{"compound": "PdTiSi2", "space_group": "No. 11", "system": "(010) surface plane, 3.5 Å film", "method": "PBE", "DOS within ~0.2 eV of EF [states/eV per atom]": 0.756}
{"compound": "AlRhTh", "space_group": "No. 189", "method": "r²SCAN", "DOS within ~0.2 eV of EF [states/eV per atom]": 0.596}
{"compound": "TaSiC2", "space_group": "No. 186", "method": "PBEsol", "DOS within ~0.2 eV of EF [states/eV per atom]": 0.356, "GH [GPa]": 95.61, "Young's modulus (Voigt–Reuss–Hill average) [GPa]": 249.0, "single-crystal elastic constant C11 [GPa]": 387.9, "single-crystal elastic constant C12 [GPa]": 122.0, "single-crystal elastic constant C13 [GPa]": 113.5}
{"compound": "ZrWN2", "space_group": "P-6m2", "system": "(11-20) surface, 5.5 Å film", "method": "PBEsol", "DOS within ~0.2 eV of EF [states/eV per atom]": 0.214}
{"compound": "Hf2TiC3", "space_group": "I4/mmm", "method": "r²SCAN", "DOS within ~0.2 eV of EF [states/eV per atom]": 0.123}
{"compound": "tungsten diphosphide (WP2)", "space_group": "No. 36", "method": "PBEsol", "DOS within ~0.2 eV of EF [states/eV per atom]": 0.180}
{"compound": "MnP-type PtGe", "space_group": "Pnma", "system": "(001) surface, 6.1 Å film", "method": "r²SCAN", "DOS within ~0.2 eV of EF [states/eV per atom]": 0.462}
{"compound": "Ni2Y2Ge", "space_group": "No. 71", "method": "r²SCAN+rVV10", "DOS within ~0.2 eV of EF [states/eV per atom]": 0.669}
{"compound": "RhCu", "space_group": "P-6m2", "system": "(11-20) surface, 4.0 Å film", "method": "LDA", "DOS within ~0.2 eV of EF [states/eV per atom]": 1.431}
{"compound": "YTiGe", "space_group": "P4/nmm", "method": "revPBE", "DOS within ~0.2 eV of EF [states/eV per atom]": 1.045}
{"compound": "titanium nitride (TiN)", "method": "WC", "DOS within ~0.2 eV of EF [states/eV per atom]": 0.404, "Fermi-surface average of vF [10⁵ m/s]": 7.309}
{"compound": "2H-tantalum disulfide", "method": "r²SCAN", "DOS within ~0.2 eV of EF [states/eV per atom]": 0.730}
{"compound": "Mo3Ti2", "space_group": "No. 12", "system": "(100) surface plane, 12.7 Å film", "method": "RPBE", "DOS within ~0.2 eV of EF [states/eV per atom]": 1.143}
{"compound": "PtNiSi2", "space_group": "Pmc21", "method": "LDA", "DOS within ~0.2 eV of EF [states/eV per atom]": 0.257}
{"compound": "Ir3Li", "space_group": "No. 44", "system": "(100) surface plane, 8.0 Å film", "method": "LDA", "DOS within ~0.2 eV of EF [states/eV per atom]": 0.877}
{"compound": "Cu3Ni2", "system": "(001) slab, about 12 Å thick ({110} on the underlying cubic axes)", "method": "LDA", "remark": "doubtful", "DOS within ~0.2 eV of EF [states/eV per atom]": 0.857}